Computed values

OH on (211)-oriented rhodium with a preadsorbed MeCp density of 1.7 × 10¹⁴ cm⁻², 1.78 nm² of surface per periodic cell by rev-vdW-DF2 (remark: this method missed its lab check on clean surfaces; the layer has a lower arrangement that the search missed) => ΔE_form (ref. H2O(g) and H2(g)) -0.62 eV
an O vacancy near the interface of amorphous Al2O3 on monolayer MoS2, 3.7 Å into the amorphous Al2O3 from interface 1, at a site bonded to 3 Al by TASK (remark: one site in one model; one charge is only metastable; includes a wider rearrangement of the stack; the defect moves or rebonds away from this site; not converged with the cell's size; a lower structure may be missing; the same calculation in HSE06 missed its lab check) => Fermi level at the +2/+1 charge-state crossover, relative to the monolayer MoS2 VBM 4.64 eV, Fermi level at the +2/0 charge-state crossover, relative to the monolayer MoS2 VBM 3.49 eV